First-principles data

Crystal  Space group  System  Functional  Result
ScNbGe  I4/mmm  (001) surface, 14.8 Å film  PBEsol  average DOS within approximately ±0.2 eV of the Fermi level 0.847 states/eV per atom
LiCd2GaS4  I-42m  Bi_Cd, 1 of 8 replaced  r²SCAN  lattice parameter a 5.747 angstrom; c-axis lattice parameter 11.27 angstrom; ⟨d_NN⟩ (dopant site, 4-fold coordination) 2.786 angstrom; atomic volume change ΔΩ/Ω_0 2.293 %
(001)-oriented NiWO4 surface  P21/c  10.0 Å thick film  PBEsol+U  E_vac − E_VBM 6.84 eV
CrFeCoGa  F-43m  (110) surface, 8.0 Å film  HISS  computed energy gap 0.00 eV